Calculated properties

TiSnSSe₃, two-dimensional crystal, +3% uniaxial strain along a shortest lattice vector, other dimensions held / PBEsol / density of states within about 0.2 eV of the Fermi level 0.241 states/eV per atom / energy relative to the unstrained cell 5.964 meV/atom / uniaxial stress, positive in tension 1.639 N/m
hafnium nickel silicide HfNi₂Si₂ (I4/mmm) / PW91 / density of states within about 0.2 eV of the Fermi level 0.520 states/eV per atom
θ-Al2Cu (I4/mcm) / PBEsol / density of states within about 0.2 eV of the Fermi level 0.339 states/eV per atom / energy relative to the C2/m structure -106.6 meV/atom
intermetallic MnFePd₂ (P4/mmm), on the lattice of MnFeNi2 / PBE (remark: doubtful) / density of states within about 0.2 eV of the Fermi level 1.042 states/eV per atom / mean Fermi velocity 3.215 10⁵ m/s
Mo2NbN3 (P-6) / WC / density of states within about 0.2 eV of the Fermi level 0.806 states/eV per atom
manganese indium titanium oxide MnIn₂TiO₆ (P-6m2), -3% uniaxial strain along [11-20] / revPBE (remark: doubtful: the average over energy may be far from the value at the Fermi level itself, and can even change the other way) / density of states within about 0.2 eV of the Fermi level 0.318 states/eV per atom / spin polarisation near the Fermi level 18.97 %
intermetallic HfZr₂Al (Fm-3m) / PBE / density of states within about 0.2 eV of the Fermi level 1.402 states/eV per atom / mean Fermi velocity 2.507 10⁵ m/s
TaAs (P-62m) / r²SCAN / density of states within about 0.2 eV of the Fermi level 0.344 states/eV per atom
titanium platinum nickel silicide TiPt₂NiSi₄ (Pm), +2% biaxial strain in the (010) plane / PBE / density of states within about 0.2 eV of the Fermi level 0.611 states/eV per atom / energy relative to the unstrained cell 6.535 meV/atom / mean in-plane stress, positive in tension 3.231 GPa
molybdenum zirconium nitride MoZr₄N₅ (C2/m), on the lattice of HfZr4N5 / SCAN / density of states within about 0.2 eV of the Fermi level 0.429 states/eV per atom
ordered PtGe₀.₅Si₀.₅ (P2₁/m), on the lattice of Ni2GeSi / PBEsol / density of states within about 0.2 eV of the Fermi level 0.203 states/eV per atom
Hf2NbO6 (P-3m1), +0.75% uniaxial strain along [1-100] / RPBE / density of states within about 0.2 eV of the Fermi level 0.689 states/eV per atom
platinum nickel aluminum arsenide PtNiAlAs (Pmn2₁) / PBEsol / density of states within about 0.2 eV of the Fermi level 0.318 states/eV per atom
FeNiB2 (Pmc21), +2.25% biaxial strain in the (001) plane / PBEsol (remark: doubtful) / density of states within about 0.2 eV of the Fermi level 0.171 states/eV per atom
barium zirconium titanium selenide Ba₂ZrTiSe₆ (Pmm2) / LDA (remark: doubtful) / density of states within about 0.2 eV of the Fermi level 0.125 states/eV per atom
SnGeCS (R3m), at 16 GPa / PBEsol / density of states within about 0.2 eV of the Fermi level 0.180 states/eV per atom